Computed values

* CdCo$_{16}$Ge$_7$O$_{32}$ in Cm: HSE06 formation energy -1.56 eV per atom
* alpha-Co$_2$Si, (001) face, slab: large: r²SCAN adsorption energy of O by r2SCAN -0.63 eV
* La$_4$Bi$_2$O$_9$ in P1, magnesium incorporated on the bismuth sublattice: r2SCAN, against HSE06's band edges defect's acceptor level, above the valence-band top 0.90 eV, defect's deepest level, from the nearer band edge 0.90 eV
* DyCr$_6$Ge$_6$ in Amm2: r²SCAN volume 15.8 Å³ per atom